## U18Zr12C29 (Pm, No. 6), without spin polarization
DFT (r2SCAN) results
formation enthalpy: -0.5 eV/atom

## Cs2K5SbTe2 (I4/mmm, No. 139), (001) surface
r2SCAN+rVV10 results
semilocal ionization energy: 2.13 eV
χ (semilocal DFT): 0.66 eV

## BaLaPd4GeSi3 (P4/nmm, No. 129), (106) surface
DFT (PBEsol) results
E_surf: 1.1 J/m^2

## AlCrTa2O8 (Cmm2, No. 35)
PBE0 results
volume: 11 Å³ per atom

## Li2SrGeTe4 (I-42m, No. 121)
the study of doping limits (r2SCAN+rVV10, against HSE06's band edges) results
n-type pinning energy below the CBM: -0.22 eV

## L12 Ni3Ge (Pm-3m, No. 221), (111) surface
DFT (r2SCAN) results
work function: 4.9 eV

## CuAg5In2 (P4/mmm, No. 123), (111) surface
DFT (r2SCAN) results
work function: 4.3 eV

## Zn3BeO4 (I-42m, No. 121)
hybrid DFT (HSE06) results
calculated bandgap energy: 3.4 eV

## Hf3Ta2Si3N (P63/mcm, No. 193)
DFT (r2SCAN) results
formation enthalpy: -1.1 eV/atom

## K3TlSe2 (I-42d, No. 122)
hybrid DFT (HSE06) results
formation enthalpy: -1.0 eV/atom

## Ni3Pt8Cu (P-3m1, No. 164)
DFT (r2SCAN) results
energy above the lowest-energy combination of other phases: 4 meV atom⁻¹
total density of states (TDOS) at EF: 0.49 per eV per atom

## CoSc2O4 (Fd-3m, No. 227)
r2SCAN+U results
D_calc: 4.22 g/cm^3
energy above the lowest-energy combination of other phases: 35 meV atom⁻¹

## ZrCuSi2 (P4/nmm, No. 129)
DFT (r2SCAN) results
net magnetization: 0.0 μ_B/atom

## Hf3Ni2Si (Cmcm)
DFT (r2SCAN) results
formation enthalpy: -0.6 eV/atom

## Li2MgSiTe4 (Pc, No. 7)
hybrid DFT (HSE06) results
calculated bandgap energy: 2.5 eV

## NiAlO2 (R-3m, No. 166), (01-15) surface, without spin polarization
DFT-LDA results
work function: 5.0 eV

## LiCuMgSiSe4 (I-4)
r2SCAN+rVV10 results
net magnetization: 0.0 μ_B/atom

## LuScAs2 (R-3m, No. 166), (10-14) surface, slab: large
BEEF-vdW, on RPBE's structures results
BEEF-vdW oxygen adsorption energy E_ads: 0.14 eV

## CoNi2Ga3 (P-3m1, No. 164)
DFT (r2SCAN) results
shear modulus: 63 GPa
Young's modulus: 168 GPa

## 2H-BaNiO3 (P63/mmc)
r2SCAN+U results
elongation of the equilibrium crystal shape: 2.43
equilibrium morphology flatness: 1
Wulff area ratio A_{hkl}/A_total for the dominant form: 71 %
average surface energy γ_avg of the Wulff particle: 0.89 J/m^2
E_form (5 nm NP): -1.771 eV/atom
sphericity of the equilibrium crystal shape: 0.85

## TaNi2Ru (Ama2), (100) surface, no spin
DFT (r2SCAN) results
work function: 4.9 eV

## La3Si2 (R-3, No. 148)
DFT (r2SCAN) results
bulk modulus K: 47 GPa

## CaTi2N3 (P-3m1)
r2SCAN+rVV10 results
D_calc: 4.61 g/cm^3
energy above the lowest-energy combination of other phases: 0 meV atom⁻¹
cohesive energy: 6.21 eV/atom
total density of states (TDOS) at EF: 0.28 per eV per atom

## CaY14HfON15 (Pmma)
r2SCAN+rVV10 results
volume: 14 Å³ per atom